Calculated properties

With scalar-relativistic MP2, we obtain for a free pair of neutral beryllium and aluminum atoms (lowest electronic state found, classical scattering by the repulsive part of the potential, by centre-of-mass energy) (remark: not checked against measurements) a momentum-transfer cross section (at 100 eV) of 1.55 Å², a momentum-transfer cross section (at 300 eV) of 0.733 Å², a momentum-transfer cross section (at 1000 eV) of 0.267 Å² and a momentum-transfer cross section (at 3000 eV) of 0.0832 Å².
Calculations on an O atom (bonded to 2 Ga and 1 Zn at 1.85 to 2.04 Å) in amorphous 1:2:1 indium-gallium-zinc oxide (defect-free, quenched sample 4) with HSE06 on r2SCAN geometries (remark: such values missed their lab check; a learned potential made the glass) yield a quadrupole coupling C_Q of ¹⁷O of 4.67 MHz.
Calculations on the ligand transfer F* + HCl → Cl* + HF, which hands Cl to a top Hf atom (originally bonded to 6 F) on amorphous HfF₄ model (1.39 nm² cell) with transition-state theory on ωB97M-V//r2SCAN+rVV10 (remark: r2SCAN+rVV10 missed its lab check on barriers; one site of one small amorphous model; the products lie above the transition state) yield a log10 of the rate of crossing the barrier in s⁻¹ (from the gas at 1 Torr, per free site, 150 °C) of 3.3, a log10 of the rate of crossing the barrier in s⁻¹ (from the gas at 1 Torr, per free site, 250 °C) of 3.1, a log10 of the rate of crossing the barrier in s⁻¹ (from the gas at 1 Torr, per free site, 350 °C) of 3.0, a log10 of the rate constant of crossing the barrier in s⁻¹ (from the adsorbed state, 150 °C) of 8.4, a log10 of the rate constant of crossing the barrier in s⁻¹ (from the adsorbed state, 250 °C) of 9.2 and a log10 of the rate constant of crossing the barrier in s⁻¹ (from the adsorbed state, 350 °C) of 9.8.
With r2SCAN, we obtain for Cu solute atom at the [001] symmetric tilt Σ5 (310) grain boundary in face-centred cubic Al (one solute atom per 1.01 nm²) (remark: only its sign was checked against measurements) a Rice-Wang change in the work of separation per solute atom (negative if embrittling) (solute at its most stable site on either fracture surface) of 0.30 eV and a change in the work of separation per area (solute at its most stable site on either fracture surface) of 0.05 J/m².
With a collision-limit estimate on CCSD(T)//PBE0-D3(BJ), we obtain for the gas-phase reaction MoBr3 → MoBr2 + Br (remark: not checked against measurements) a log10 of an upper bound on the high-pressure rate constant in s⁻¹ (200 °C) of -18.3, a log10 of an upper bound on the high-pressure rate constant in s⁻¹ (300 °C) of -12.1 and a log10 of an upper bound on the high-pressure rate constant in s⁻¹ (400 °C) of -7.8.
With r2SCAN ΔSCF on r2SCAN+rVV10 geometries, we obtain for a C atom (in C2F3O2; bonded to 3 F and C) of reacted CF3COOH (split into C2F3O2 (on Zr) and H (on O)) on hydroxylated monoclinic ZrO2(-111), with 4.5 bridging OH per nm² (coverage 0.75 per nm²) (remark: its lab check passed, but had no case like this; other products may be lower; less sure, as electrons probably drifted into a level that the hole pulls down) a core-level C 1s binding energy (from the vacuum level of the adsorbate-free surface, calibrated to one measured line) of 297.49 eV.
With r2SCAN+rVV10, we obtain for H2S adsorbed on bare Ru(10-10) (coverage 1.09 per nm², reacted: split into S (on Ru) and 2 × H (on Ru), 2 S-H bonds opened) (remark: this method missed its lab check; other products may be lower) a reactive adsorption energy from the gas (negative if exothermic) of -4.25 eV.
With B2GP-PLYP-D3(BJ)//ωB97X-D3(BJ), we obtain for the gas-phase dissociation Al(NEtMe2) → Al + NEtMe2 (remark: not checked against measurements) a bond dissociation energy at 0 K of 0.67 eV.
With r2SCAN+rVV10, we obtain for the reaction MoCl5 → MoCl4* + Cl* at a full inhibitor layer of acetic acid (bound by AcOH → C2H3O2* + ½ H2; 5.6 per nm²) on pristine TiN(100) (1.78 nm² cell) (remark: not checked against measurements; from a constrained structure, not a true saddle; the adsorbed precursor is ionized, so this holds only at about one per cell) an activation barrier (from the adsorbed state) of 2.31 eV.
Calculations on an O atom (bonded to 1 Ga and 2 Zn at 1.85 to 1.94 Å) in amorphous gallium zinc oxide with an atomic Ga:Zn ratio of 1:2 (defect-free, quenched sample 1) with r2SCAN with semicore states (remark: such values missed their lab check; a learned potential made the glass) yield a quadrupole coupling C_Q of ¹⁷O of 4.95 MHz.
Calculations on a Pt atom (in C8H13Pt; bonded to 3 C, and to 3 Mo of the surface) of the adsorbed product of the step Pt(MeCp)Me3 → Pt(MeCp)Me2* + Me* on clean Mo(110) (coverage 0.89 per nm²) with r2SCAN+rVV10 (remark: the product may have lower forms) yield a shortest bond length Pt-C of 2.10 Å, a longest bond length Pt-C of 2.14 Å, a shortest bond length Pt-Mo (to the surface) of 2.64 Å, a longest bond length Pt-Mo (to the surface) of 2.74 Å and a height above the adsorbate-free surface's top heavy atom of 2.2 Å.
With r2SCAN ΔSCF on HSE06 geometries, we obtain for a Zn atom (bonded to 3 O at 1.89 to 2.07 Å and 1 F at 2.09 Å; bonded to the added F; 1.8 Å into the amorphous InGaZnO4 from the interface) at an O vacancy with added F (charge +1; 2.3 Å into the amorphous InGaZnO4 from the interface) in a stack of a-Al₂O₃/a-InGaZnO₄ stack (remark: atoms' shifts narrowly missed their lab check; one small model of the interface) a core-level Zn 2p binding-energy shift (relative to the mean line inside the amorphous InGaZnO4 without the defect) of 0.90 eV.
Calculations on substitutional Hf in diamond (carbon) (net spin 0 μB at charge 0 and 1 μB at charge -1) with HSE06 (remark: such values missed their lab check) yield a relaxation energy (charge 0, from the geometry of charge -1) of 0.05 eV, a Huang Rhys factor (charge 0, from the geometry of charge -1) of 2.7, an effective phonon energy (charge 0, along the 0/-1 configuration coordinate) of 19 meV, a relaxation energy (charge -1, from the geometry of charge 0) of 0.64 eV, a Huang Rhys factor (charge -1, from the geometry of charge 0) of 35 and an effective phonon energy (charge -1, along the 0/-1 configuration coordinate) of 18 meV.
Calculations on the gas-phase reaction CH3C(NH)NH2 → NH2CNH + CH3 with ωB97M(2)//PBE0-D3(BJ) (remark: not checked against measurements) yield a reaction enthalpy at 298 K of 384.3 kJ/mol.
With r2SCAN, we obtain for a stack of Al2O3 on Ga-terminated GaAs(001) (interface 1, the upper cation-terminated (001) face of GaAs against Al2O3) (remark: one small model of the interface; the same calculation in HSE06 missed its lab check) a valence band offset (VBM of GaAs less that of amorphous Al2O3) of 2.14 eV and a conduction band offset (CBM of amorphous Al2O3 less that of GaAs) of 1.38 eV.
With harmonic transition-state theory on optB88-vdW//rev-vdW-DF2, we obtain for the splitting of surface-bound CH₃CH₂CH into surface-bound CH₃CH₂C and one hydrogen adatom on the (001) face of beta-Mo₂N terminated by molybdenum and nitrogen (remark: the same calculation in rev-vdW-DF2 missed its lab check on barriers) a log10 of the forward rate constant in s⁻¹ (200 °C) of 13.0, a log10 of the forward rate constant in s⁻¹ (300 °C) of 13.0, a log10 of the forward rate constant in s⁻¹ (400 °C) of 13.0 and a log10 of the backward rate constant in s⁻¹ (300 °C, per site at unit coverages) of 7.3.